DFT results

Crystal  Space group  Case  Method  Phonon frequency at which cumulative κ_lat reaches 50% of the total [cm⁻¹]  Phonon frequency at which cumulative κ_lat reaches 90% of the total [cm⁻¹]
STi  No. 194  at 300 K  r²SCAN  113  214